CsRbLi4As2 (space group Pmm2)
functional: DFT (PBEsol)
volume: 26 Å³/atom

CdHg₄Se₅ (space group I4̄)
functional: PET-OMAD-S (machine-learned potential)
remark: without LO-TO splitting
highest zone-center phonon: 183 cm-1